DFT results

We ran DD-PBE0 on HSE06 geometries on the Nb–O complex (Nb(Zr)–O(i)) in monoclinic zirconium dioxide (charge -2, spin 1/2, about C1 symmetry, nucleus: O with 2 Zr at 2.03 to 2.13 Å and 1 Nb at 2.06 Å, 2.06 Å from the atom with the most spin) and found that its isotropic ¹⁷O hyperfine coupling a is 3.05 MHz, its axial ¹⁷O hyperfine coupling b (A∥ = a + 2b) is -4.11 MHz, its quadrupole coupling eQVzz/h of ¹⁷O is -1.69 MHz and its net spin on the atom (in its Voronoi cell) is 0.037 electrons.
When Ga on Al's site next to N on O's site in theta-Al2O3 (space group C2/m) (charge 0, spin 1/2, on the Al site with 4 O at a mean 1.77 Å and the O site with 3 Al at a mean 1.79 Å, about C1 symmetry, nucleus: O with 3 Al at 1.76 to 1.89 Å, 2.6 Å from the atom with the most spin) is calculated with DFT-HSE06, the isotropic ¹⁷O hyperfine coupling a is -22.3 MHz, the axial ¹⁷O hyperfine coupling b (A∥ = a + 2b) is -9.76 MHz, the quadrupole coupling eQVzz/h of ¹⁷O is 3.10 MHz, the field-gradient asymmetry η is 0.39, the net spin on the atom (in its Voronoi cell) is 0.055 electrons and the net s spin on the atom (in its PAW sphere) is 0.003 electrons.
When the Ta–N complex (Ta(Hf)–N(i)) in m-hafnia (charge -3, spin 1/2, about C1 symmetry, nucleus: O with 3 Hf at 2.04 to 2.19 Å, part of the defect, 3.21 Å from the atom with the most spin) is calculated with DD-PBE0 on HSE06 geometries, the isotropic ¹⁷O hyperfine coupling a is -8.73 MHz, the axial ¹⁷O hyperfine coupling b (A∥ = a + 2b) is -4.48 MHz, the quadrupole coupling eQVzz/h of ¹⁷O is 2.03 MHz and the net spin on the atom (in its Voronoi cell) is 0.036 electrons.